{"compound": "Cu2SiSr(10-12) surface", "space_group": "P63/mmc", "method": "r2SCAN", "surface energy σ [J/m²]": 1.06}
{"compound": "NiP(11-22) surface", "space_group": "P63/mmc", "system": "no spin", "method": "r2SCAN", "surface energy σ [J/m²]": 1.00}
{"compound": "LiO2Ta(0001) surface", "space_group": "P63/mmc", "method": "r2SCAN", "surface energy σ [J/m²]": 1.14}
{"compound": "CaS4Y2(1 0 0) surface", "space_group": "Fd-3m", "method": "r2SCAN", "surface energy σ [J/m²]": 0.55}